Computed values

Calculations on tetragonal Ti5VZn4 (space group P4/mmm, no. 123) with r2SCAN yield a V-site Vzz of 3.25 ×10²¹ V/m², a V-site field-gradient asymmetry parameter of 0.00, a magnitude of e²qQ/h at the V site of 4.09 MHz and a highest nuclear quadrupole resonance frequency of vanadium of 0.875 MHz.
With r2SCAN shifted to the HSE06 gap, we obtain for orthorhombic BiZn2O2(PO4) (space group Pnma, no. 62) a refractive index along the a axis at 589 nm of 1.90, a n (E ∥ b, λ = 589 nm) of 1.98 and an index of refraction for c-polarized light (589 nm) of 1.96.
Calculations on double perovskite La2MgPtO6 with GW (G0W0 from r2SCAN) yield a calculated band gap Eg of 4.21 eV.
With r2SCAN+rVV10, we obtain for tetragonal Ba2Ga (space group I4/mmm, no. 139) a net magnetization of 0.03 μ_B/atom.
With HSE06, we obtain for C5H12GaN (space group P21/c) a calculated direct band gap of 6.02 eV and a calculated band gap in the presence of spin-orbit coupling of 6.02 eV.
Calculations on SrRuF6 (space group P-1) with r2SCAN yield a ΔEf of -2.87 eV/atom.
Calculations on Ni8GaB2 (space group C2/m) with r2SCAN yield a mean Bader charge on nickel atoms of 0.02 e, a mean Bader charge on gallium atoms of 0.37 e and a mean Bader charge on boron atoms of -0.25 e.
Calculations on triclinic BaFe2(PO4)2 (space group P1, no. 1) with r2SCAN+U yield a barium 5p occupation number per atom of 6.0, a mean energy of the filled barium 5p states measured from the valence band edge of -11.79 eV, an iron 3d occupation number per atom of 6.2, a mean energy of the filled iron 3d states measured from the valence band edge of -3.44 eV, a phosphorus 3p occupation number per atom of 1.1 and a mean energy of the filled phosphorus 3p states measured from the valence band edge of -6.57 eV.
Calculations on rhombohedral Sc3MnRh4 (space group R-3m, no. 166) with r2SCAN yield an elastic constant C11 of 247 GPa, an elastic constant C12 of 111 GPa, an elastic constant C13 of 108 GPa, an elastic constant C33 of 247 GPa, an elastic constant C44 of 70.9 GPa and an elastic constant C14 of 0.9 GPa.
Calculations on tetragonal ZrRh4Zn2Ga (space group P4/mmm, no. 123) with r2SCAN (remark: metallic, and in good metals electrons carry most of the heat) yield a B/G of 2.40, a longitudinal wave velocity of 5.49 km/s, a transverse speed of sound of 2.84 km/s, a vm of 3.18 km/s, a Debye temperature of 390 K and a minimal lattice thermal conductivity (k_min) of 1.1 W/(m·K).
Calculations on Sc2Mn3Ni (space group C2/m) with r2SCAN yield an elastic constant C44 of 50.4 GPa, an elastic constant C55 of 59.9 GPa, an elastic constant C66 of 47.4 GPa, an elastic constant C15 of -16.4 GPa, an elastic constant C25 of -0.2 GPa and an elastic constant C35 of -1.6 GPa.
With r2SCAN, we obtain for the 57Fe Mössbauer spectrum of filled skutterudite PrFe4P12 a Fe Mössbauer isomer shift with respect to α-iron of 0.03 mm/s, a QS(Fe) of 0.45 mm/s, a Fe-site Vzz of 2.68 ×10²¹ V/m² and a Fe-site field-gradient asymmetry parameter of 0.00.
With r2SCAN, we obtain for monoclinic ZrNiPd (space group C2/m, no. 12) an interband contribution to ε2 at 3 eV of 20 and an interband contribution to ε2 at 5 eV of 12.
With r2SCAN, we obtain for orthorhombic Ni4GeSb (space group Cmcm, no. 63) an interband contribution to ε2 at 3 eV of 9.4 and an interband contribution to ε2 at 5 eV of 10.
With r2SCAN+rVV10, we obtain for tetragonal La5AuTe4 (space group I4/m, no. 87) (remark: metallic, and in good metals electrons carry most of the heat) a B/G of 2.13, a longitudinal wave velocity of 3.71 km/s, a transverse speed of sound of 2.00 km/s, a vm of 2.23 km/s, a Debye temperature of 207 K and a minimal lattice thermal conductivity (k_min) of 0.42 W/(m·K).
With r2SCAN+rVV10, we obtain for triclinic C20H36N2O4 (space group P-1, no. 2) an electron DOS mass mde of 8.8 mₑ, an electron effective density of states (Nc) at 300 K of 6.6e+20 cm⁻³, an energy offset of the second conduction band from the first of 1.00 eV, a hole effective mass mp* of 31 mₑ, a mdh* of 17 mₑ and an effective DOS Nv (T = 300 K) of 1.7e+21 cm⁻³.
Calculations on trigonal PaNpVO6 (space group P-31c, no. 163) with r2SCAN+U yield an opposite-spin valence band edge below the VBM of 1.63 eV and an E_CBM(opposite spin) − E_CBM of 0.92 eV.
With r2SCAN, we obtain for rhombohedral ZrTi2C2 (space group R-3m, no. 166) an interband contribution to ε2 at 3 eV of 14 and an interband contribution to ε2 at 5 eV of 8.6.
Calculations on monoclinic Li3CrV2Se6 (space group C2/m, no. 12) with r2SCAN yield an average volume of lithium atoms by Bader partitioning of 3.8 Å³, an average volume of chromium atoms by Bader partitioning of 10.6 Å³, an average volume of vanadium atoms by Bader partitioning of 10.8 Å³ and an average volume of selenium atoms by Bader partitioning of 29.9 Å³.
Calculations on monoclinic SrCa2Ni2 (space group C2/c, no. 15) with r2SCAN yield a ħω_p of 2.32 eV, a r.m.s. Fermi speed of 2.92 ×10⁵ m/s, a ρλ of 30.1 ×10⁻¹⁶ Ω m², a smallest principal plasma frequency of 2.15 eV, a plasma frequency along the direction where it is highest of 2.50 eV and a figure of merit ρλ along the optimal transport axis of 25.8 ×10⁻¹⁶ Ω m².
With r2SCAN, we obtain for trigonal Sc2Pd3Ga (space group P-3m1, no. 164) a 450 nm reflectance of 30 %, a 550 nm reflectance of 35 %, a 633 nm reflectance of 58 % and a 650 nm reflectance of 61 %.
Calculations on monoclinic Zn3TeSe2 (space group Cc, no. 9) with r2SCAN+rVV10 shifted to the HSE06 gap yield a calculated offset of the absorption onset above the band gap of 0.08 eV, an E_onset (direct absorption, α = 10/μm) of 3.53 eV, a direct absorption coefficient at 589 nm of 0.00 per μm and an ideal solar cell efficiency η (thickness L = 0.5 μm, direct absorption) of 14.9 %.
Calculations on monoclinic Er2Mo3Si4 (space group P2_1/c, no. 14) with r2SCAN yield a ħω_p of 1.44 eV, a r.m.s. Fermi speed of 2.16 ×10⁵ m/s, a ρλ of 57.5 ×10⁻¹⁶ Ω m², a smallest principal plasma frequency of 1.32 eV, a plasma frequency along the direction where it is highest of 1.55 eV and a figure of merit ρλ along the optimal transport axis of 50.2 ×10⁻¹⁶ Ω m².
With r2SCAN, we obtain for LaMgPd2P2 (space group P-3m1) a magnitude of e²qQ/h at the Mg site of 1.21 MHz, a highest nuclear quadrupole resonance frequency of magnesium of 0.364 MHz, a P-site Vzz of -1.45 ×10²¹ V/m² and a P-site field-gradient asymmetry parameter of 0.00.